single Pd_N substitution 2.1 Å below the (100) surface of TiN by rev-vdW-DF2 => height of Pd above the clean surface's top atoms -1.52 Å, displacement of Pd from the lattice site 0.62 Å, distance from Pd to the nearest Ti 2.25 Å, Bader charge of Pd -1.02 e, largest displacement of a host atom 0.90 Å